Simulation summary

The reaction N-H* + HfCl4 → N-HfCl3* + HCl on OH/NH-covered β-Si3N4(0001), with 6.0 OH nm⁻² and 6.0 NH nm⁻² (1.50 nm² cell) was studied in rev-vdW-DF2//r²SCAN+rVV10 (remark: r2SCAN+rVV10 missed its lab check on barriers; a higher saddle may lie on the way; a lower path may exist; other bonds change too; the slab has a lower form), where its transition-state energy relative to the separated reactants equals 1.31 eV.
the fourth transition state in the aqueous cleavage of the Ge-O bond of Ge(OH)F2-OGe(OH)3 (a cluster model of GeO2) by F⁻ (3 further explicit waters, etchant at 1 mol/L, associative path; at this point: Ge-O breaks) was studied in ωB97M-V/SMD//B3LYP-D4, where its Wiberg bond order (WBO) of the germanium–oxygen bond to the leaving group equals 0.12, its IAO charge on the central Ge atom equals 1.82 e and its IAO charge on the leaving O equals -0.85 e.
Within PBEsol ΔSCF on r²SCAN+rVV10 geometries, a C atom (bonded to 3 H and C; 3.1 Å above the adsorbate-free surface's top heavy atom) of intact adsorbed Ru(EtCp)2 on bare, unpassivated (0001) surface of the α polymorph of Al2O3 (coverage 0.73 per nm²) (remark: not checked against measurements) is found to have a core-level C 1s binding-energy shift (relative to C bonded to 3 H and C in gaseous Ru(EtCp)2) of -0.04 eV.
the reaction AlH(CH3)2Br* + TaBr4* → Ta(CH3)Br4* + AlH(CH3)Br* on Al-terminated Al3Ta(110) was studied in r²SCAN+rVV10//rev-vdW-DF2 (remark: the same calculation in rev-vdW-DF2 missed its lab check; a lower path, on which other bonds change too, may exist; only an estimate, as no saddle converged), where its activation energy relative to the separately adsorbed reactants equals 2.08 eV.
An O atom (bonded to 2 In and 1 Ga at 1.84 to 2.18 Å) in amorphous multicomponent oxide with In, Ga and Zn cations in a mole ratio of 2:1:1 (defect-free, quenched sample 6) was studied in LAK on r²SCAN geometries (remark: such values missed their lab check; a learned potential made the glass), where its ¹⁷O NMR quadrupolar coupling parameter C_Q equals 5.03 MHz.
Within rev-vdW-DF2//r²SCAN+rVV10, Sn(NMe2)4 adsorbed on chlorinated monoclinic HfO2(-111), with 2.3 terminal Cl and 6.9 bridging Cl per nm² (coverage 0.76 per nm², intact) (remark: not checked against measurements) is found to have an adsorption energy E_ads (negative = exothermic) of -0.61 eV.
Within scalar-relativistic CCSD(T), an isolated P⁰–Xe⁰ atom pair (lowest electronic state found, relative to the separate atoms) (remark: not checked against measurements) is found to have a pair potential V(r) at r = 0.5 Å of 1491.6 eV, a pair potential V(r) at r = 0.6 Å of 894.5 eV, a pair potential V(r) at r = 0.7 Å of 544.6 eV, a pair potential V(r) at r = 0.8 Å of 344.1 eV, a pair potential V(r) at r = 0.9 Å of 229.0 eV and a pair potential V(r) at r = 1 Å of 158.2 eV.
Ge_Si in low quartz (SiO2) (charge -1, spin 1/2, about C1 symmetry, nucleus: O with 1 Si at 1.59 Å and 1 Ge at 1.80 Å, 1.8 Å from the atom with the most spin) was studied in HSE06 hybrid DFT (remark: a lower, rearranged state exists), where its ¹⁷O hyperfine coupling (A_xx + A_yy + A_zz)/3 equals -42.2 MHz, its ¹⁷O dipolar hyperfine coupling T (A∥ = a_iso + 2T) equals -4.69 MHz, its eQV_zz/h at the ¹⁷O nucleus equals -5.79 MHz, its EFG asymmetry parameter η equals 0.28, its ∫(ρ↑ − ρ↓) dV over the atom's Voronoi cell equals 0.029 electrons and its l = 0 projected spin population in the atom's PAW sphere equals 0.005 electrons.
Within ωB97M-V//ωB97X-D3(BJ), gaseous TeS (name: tellurium monosulfide) is found to have an energy of the relaxed cation relative to the cation at the neutral geometry of -0.05 eV and a change in anion energy upon geometry optimization from the neutral structure of -0.14 eV.
Within RPBE, Cu adatom on Cu(1 ML)/Mo(110), pseudomorphic (remark: the same calculation in r2SCAN+rVV10 missed its lab check on metal adatoms; it's partly embedded in the top layer; the added element's arrangement is assumed) is found to have an energy of adsorption from the free atom (negative for stable adsorption) of -2.485 eV.
Within optB88-vdW//rev-vdW-DF2, the reaction Ru(cymene)(tmm)(g) → Ru(s) + 9 C(s) + 5 CH4(g) (cymene: p-cymene, tmm: trimethylenemethane) (remark: this method missed its lab check, putting depositions too far uphill) is found to have a reaction energy (electronic) of -5.65 eV, a thermodynamic driving force as ΔG of reaction at 200 °C, each gas at 1 bar of -8.27 eV, a thermodynamic driving force as ΔG of reaction at 300 °C, each gas at 1 bar of -8.75 eV and a thermodynamic driving force as ΔG of reaction at 400 °C, each gas at 1 bar of -9.22 eV.
Within r2SCAN meta-GGA, Li (space group Fm-3m) (remark: not checked against measurements) is found to have a specific Sharvin conductance, (001) plane of 0.753 ×10¹⁵ S/m², a specific Sharvin conductance, (110) plane of 0.797 ×10¹⁵ S/m², a specific Sharvin conductance, (111) plane of 0.781 ×10¹⁵ S/m² and an average Sharvin conductance per unit area over all plane orientations of 0.779 ×10¹⁵ S/m².
Within r²SCAN on r²SCAN+rVV10 geometries, a surface Ta atom (bonded to H and 5 N; 0.5 Å below the adsorbate-free surface's top heavy atom) beside reacted HCl (split into Cl (on Ta) and H (on Ta)) on bare cubic TaN(100), distorted (coverage 0.65 per nm²) (remark: the thin slab distorts; the surface is metastable, as it has a lower form; other products may be lower) is found to have an atoms-in-molecules (AIM) charge on Ta in the ground state of 1.97 e and a Bader charge of Ta with the core hole (hole charge included) of 1.43 e.
Within r²SCAN+rVV10, a freestanding (111)-oriented ZrO2 thin film 5 cation layers thick, cut from the ferroelectric orthorhombic Pca2_1 phase (polar axis c, in-plane lattice relaxed, with areas as cut, with 1 × (OH⁻ added on the positive face and H⁺ added on the negative face) per 46 Å² cell) (remark: not checked against measurements) is found to have a ⟨M–O⟩ bond length of 3-coordinated O at the positive polar (P⁺) termination of 2.18 angstrom, an average Bader charge on O atoms bonded to 3 cations at the positively polarized surface of -1.32 e, a ⟨M–O⟩ bond length of 4-coordinated O at the positive polar (P⁺) termination of 2.18 angstrom, an average Bader charge on O atoms bonded to 4 cations at the positively polarized surface of -1.35 e, an average M–OH distance for OH bridging 2 metal centers on the P+ side of 2.23 angstrom and a mean Bader charge on OH bonded to 2 cations at the positive polar face of -0.70 e.
Within HSE06 on r²SCAN geometries, an O atom (bonded to 3 In and 1 Zn; 3.89 Å from the defect) at an O vacancy holding two H (charge 0; as two H on metals; the missing O was bonded to 1 In and 2 Zn; nearest metals Zn at 2.2 Å, In at 2.2 Å, Zn at 2.4 Å, In at 2.9 Å and Zn at 3.2 Å) in amorphous multicomponent oxide with In, Ga and Zn cations in a mole ratio of 2:1:3 (remark: such values missed their lab check; a learned potential made the glass; the sign means little, as η is near 1) is found to have a ¹⁷O NMR quadrupolar coupling parameter C_Q of 2.57 MHz.
the gas-phase ligand exchange Cu(iPr-amd) + AlH3 → CuH + AlH2(iPr-amd) (iPr-amd: N,N'-diisopropylacetamidinate) was studied in PW6B95-D3(BJ)//ωB97X-D3(BJ) (remark: not checked against measurements), where its enthalpy of reaction at 298 K equals -151.8 kJ/mol.
Within DFT (PBEsol), the fcc Rh Σ67(337)/[1-10] symmetric tilt GB (remark: not checked against measurements; a lower structure may exist; the work of separation may be too high; may not be converged) is found to have a W_sep of 4.49 J m-2.
Within r²SCAN+rVV10 with HSE06 band edges, Mo_Cd in wurtzite CdS (with the pure elements as reservoirs) (remark: not checked against measurements) is found to have an energy of defect formation with the Fermi level at the gap centre of 1.77 eV and a most stable charge state with the Fermi level at midgap of 2 e.
Within HSE06 + Boltzmann transport with a constant mean free path, Y3Pd4 (space group R-3, no. 148) (r2SCAN structure) (remark: the same calculation in r2SCAN missed its lab check; the mean Hall coefficient's sign depends on the scattering that is assumed) is found to have an ordinary Hall effect (OHE) coefficient in a weak a-axis magnetic field at 295 K (negative for electrons) of 1.36 ×10⁻¹⁰ m³/C, an ordinary weak-field Hall coefficient at 295 K with the field along the c axis (negative for electron-like carriers) of 4.78 ×10⁻¹⁰ m³/C and an orientationally averaged weak-field ordinary Hall coefficient at 295 K of 2.50 ×10⁻¹⁰ m³/C.
Within ωB97X-D3(BJ), gaseous IrCp(CO)(py)⁻ (doublet, anion of: carbonyl(cyclopentadienyl)(pyridine)iridium) is found to have a center-to-ligand d_min(Ir–C) of 1.802 angstrom, a maximum Ir–C distance (central atom to ligand) of 2.337 angstrom, a d(Ir–N) of 2.061 angstrom, a C–Ir–Ct angle (Ct = cyclopentadienyl centroid) of 143 °, a C–Ir–N angle of 91 ° and a ∠(Cp_cent–Ir–N) of 126 °.
the aqueous conversion of [TaF5(H2O)2] (capped octahedral, singlet) to [TaF5(H2O)] (octahedral, singlet) (balanced by liquid water) was studied in LC-ωPBE-D3(BJ)/SMD//B3LYP-D4 with no outer waters (remark: not checked against measurements), where its ΔG°(25 °C) equals -27.9 kJ/mol.
HCl on the rutile SnO2(110) facet, hydroxylated with 4.7 terminal and 4.7 bridging OH per nm² (coverage 0.78 per nm², reacted: split into Cl (unbound) and H (on O), 1 Cl-H bond opened) was studied in ωB97M-V//r²SCAN+rVV10 (remark: not checked against measurements; depends on the slab's thickness; other products may be lower), where its reactive adsorption energy relative to the gas-phase molecule (negative = exothermic) equals -0.72 eV.
Within LC-ωPBE-D3(BJ)/SMD//B3LYP-D4 with no outer waters, the aqueous conversion of [TaO(C4H5O4)(OH)2(H2O)2] (distorted octahedral, singlet, ligand bound by 1 carboxyl O, protonated at carboxyl O) to [Ta(C4H5O4)(OH)4] (octahedral, singlet, ligand bound by 2 carboxyl O, protonated at carboxyl O) (balanced by liquid water; ligand, in any protonation state: succinate) (remark: not checked against measurements) is found to have a ΔG°(25 °C) of 0.4 kJ/mol.
Y-doped wurtzite Al0.67Sc0.33N with Y on 8.33% of cation sites ((0001) film at +2% biaxial strain, one quasi-random Al28Sc16Y4N48 cell, single domain) was studied in DFT (PBEsol) (remark: not checked against measurements), where its stiffness matrix element C11 equals 256 GPa, its stiffness matrix element C12 equals 143 GPa, its stiffness matrix element C13 equals 130 GPa, its stiffness matrix element C33 equals 130 GPa and its stiffness matrix element C44 equals 108 GPa.
Within HSE06 on r²SCAN geometries (VASP), substitutional Sn on the In site at the (111) intrinsic stacking fault in InP (space group F-43m, no. 216) (charge +1, relative to its site in the bulk on the polar fault's lower-energy side) (remark: not checked against measurements; uncertain by about 0.005 eV from the potential step across the fault) is found to have an E_seg (hexagonal stacking, 0.4 Å from the fault midplane toward the cation face) of 0.017 eV, a segregation energy E_seg (negative if favourable) in locally hexagonal stacking, 3.0 Å from the fault centre on the anion-face side of 0.037 eV and a segregation energy in a cubic-stacked layer 3.9 Å from the fault centre towards the cation face of -0.003 eV.
An O atom (of a hydroxyl; neighbours In at 2.14 Å (which has 4 O), In at 2.25 Å (6 O), In at 2.40 Å (6 O); H at 0.990 Å; 0.99 Å from the defect) at interstitial H (charge +1; as a hydroxyl; nearest metals In at 2.6 Å, In at 2.7 Å, In at 2.8 Å, Ga at 2.8 Å and In at 3.0 Å) in amorphous multicomponent oxide with In, Ga and Zn cations in a mole ratio of 3:1:1 was studied in HSE06 on r²SCAN geometries (remark: such values missed their lab check; a learned potential made the glass), where its ¹⁷O NMR quadrupolar coupling parameter C_Q equals -4.66 MHz and its EFG asymmetry parameter η equals 0.38.
Cu solute at the Σ7(0001) twist GB in hcp Ru (substituting for Ru, 2.26 solute atoms per nm²) was studied in PBEsol + Landauer transport (remark: the same calculation in r2SCAN missed its lab check on pure metals' clean boundaries; the solute changed the boundary's structure; may not be converged), where its segregation-induced change in GB specific resistance equals 0.050 fΩ m², its area-specific resistance equals 0.675 fΩ m², its average electron reflection coefficient equals 53.1 % and its area-normalized Landauer conductance equals 0.7866 ×10¹⁵ S/m².
A neutral P atom on N's site in H-covered AlN(0001)-2×2 with N adatoms (1.00 nm² cell) was studied in r²SCAN+rVV10, where its change in the cell's outward dipole (with P in an adatom's place, from the slab with P in the sixth atomic layer) equals -0.24 e Å, its change in the cell's outward dipole (with P in the second atomic layer, from the slab with P in the sixth atomic layer) equals -0.08 e Å and its change in the cell's outward dipole (with P in the fourth atomic layer, from the slab with P in the sixth atomic layer) equals 0.00 e Å.
scission of SiCl4* into SiCl3* and Cl* on Si-terminated MnP-type RhSi(011) (cell axes ordered b < a < c) was studied in harmonic transition-state theory on optB88-vdW//rev-vdW-DF2 (remark: the same calculation in rev-vdW-DF2 missed its lab check on barriers), where its log₁₀ of the forward rate constant k_f (s⁻¹) at 200 °C equals 3.3, its log₁₀ of the forward rate constant k_f (s⁻¹) at 300 °C equals 4.9, its log₁₀ of the forward rate constant k_f (s⁻¹) at 400 °C equals 6.0, its log10 of the reverse rate coefficient in s⁻¹ per surface site at 300 °C, for unit coverages of the reacting species equals -6.7 and its log10 of the probability of reaction per surface impingement from the gas at 300 °C equals -6.3.
The reaction WCl5 → WCl5* (between the inhibitors) at a full inhibitor layer of butanethiol (bound by BuSH → C4H9* + S* + ½ H2; 2.7 per nm²) on clean W(110) (1.48 nm² cell) was studied in optB88-vdW//r²SCAN+rVV10 (remark: not checked against measurements; the inhibitors move aside, over an unknown barrier; the top may be a constrained point on the way into the layer), where its transition-state energy relative to the separated reactants equals -1.20 eV.
Within r²SCAN+rVV10, epitaxial Pd strained to the in-plane lattice of Al(111) (remark: this method missed its lab check on wetting; this method wrongly makes the bulk metal magnetic) is found to have an energy cost per film atom of growing monolayer 1 from strain-free bulk metal (negative when wetting is favoured) of -0.71 eV, a film growth energy per atom for monolayer 2, referenced to the relaxed bulk metal of 0.11 eV, a film growth energy per atom for monolayer 3, referenced to the relaxed bulk metal of 0.10 eV and an energy per unit area to cover the bare substrate with one monolayer taken from the bulk metal of -1.66 J m-2.
V_O–V_Ga in InGaZnO4 (space group P2/m, no. 10) (Ga and Zn ordered in rows, charge 0, spin 1/2, on the O site with 2 Ga and 2 Zn at a mean 1.99 Å, about C1 symmetry, nucleus: In with 6 O at 2.10 to 2.26 Å, 4.75 Å from the atom with the most spin) was studied in r²SCAN on HSE06 geometries, where its e²Qq/h of ¹¹⁵In equals 187 MHz and its ∫(ρ↑ − ρ↓) dV over the atom's Voronoi cell equals 0.000 electrons.